{"formula": "N adatom on the Si-terminated ZrSi2(021) surface", "case": "axes c < a < b, the most weakly bound atom of an adsorbed layer of 4.9 N atoms/nm² (3 per cell), with the others left on the surface, most stable site", "xc": "rev-vdW-DF2", "maximum host-atom displacement induced by all N atoms in the cell [Å]": 0.70, "substrate distortion energy E_dist per cell from all nitrogen atoms combined [eV]": 2.05}